Formula & Space group & System & Method & Remark & Result \\
\hline
cubic scandium oxide & Ia$\bar{3}$ & nickel in an interstitial position & HSE06 & - & shortest Ni–O separation, defect charge +4 1.88 Å; shortest Ni–O separation, defect charge +3 1.90 Å; shortest Ni–O separation, defect charge +2 2.07 Å; shortest Ni–O separation, defect charge +1 2.09 Å; shortest Ni–O separation, defect charge 0 1.87 Å \\
Pb2ZrTiO6 & R3m & Ni on Zr's site & r2SCAN & this charge state isn't settled & shortest Ni–O separation, defect charge -4 1.82 Å; Δr(Ni) from the lattice site, q = -4 1.21 Å \\